DFT results

Ag₅Al₅Sr₂ (space group No. 38)
functional: r²SCAN
N_4d(EF) of Sr in states/(eV·Sr atom): 0.48
N_4d(EF) of Ag in states/(eV·Ag atom): 0.041
N_3p(EF) of Al in states/(eV·Al atom): 0.30

Fe₅MnNi₆ (space group No. 65)
functional: r²SCAN
N_3d(EF) of Mn in states/(eV·Mn atom): 0.37
N_3d(EF) of Fe in states/(eV·Fe atom): 0.78
N_3d(EF) of Ni in states/(eV·Ni atom): 0.41